the aqueous oxidation of the Si-Si bond of SiH2(OH)-Si(GeH3)3 (a cluster model of SiGe) by HO2⁻ (3 more waters included explicitly, 1 mol dm⁻³ etchant, oxidation proceeds stepwise) was studied in PBE0-D3(BJ)/SMD//B3LYP-D4 (remark: this method missed its lab check), where its Gibbs free energy of the reactant complex relative to the separated reactants at 25 °C equals -14.6 kJ mol⁻¹, its ΔG‡(TS1) vs. separated reactants (Si–O formation, 25 °C) equals 23.0 kJ mol⁻¹, its Gibbs energy of the addition intermediate at 25 °C measured from the isolated reactants equals 1.8 kJ mol⁻¹, its ΔG(25 °C) for separated reactants → TS2 (Si–Si and O–O cleavage with Si–O formation and H transfer) equals 5.0 kJ mol⁻¹ and its product-complex free energy at 25 °C, referenced to the free reactants equals -490.9 kJ mol⁻¹.
the reaction NH3* → NH2* + H* on Ir(111) was studied in r2SCAN+rVV10//rev-vdW-DF2 (remark: not checked against measurements), where its reaction energy with each species adsorbed separately equals 0.25 eV.
Within ωB97M-V//ωB97X-D3(BJ), dissociative electron attachment to gas-phase CHF=CH forming CHFC⁻ + H (parent molecule: 2-fluorovinyl radical) (remark: not checked against measurements) is found to have a thermodynamic energy threshold E_thr at 0 K of 2.26 eV.
electron-impact cracking of AlH3(OH2) gas to AlH2(OH2)⁺ + H + 2e⁻ was studied in ωB97M-V//ωB97X-D3(BJ) (remark: not checked against measurements), where its thermodynamic energy threshold E_thr at 0 K equals 9.25 eV.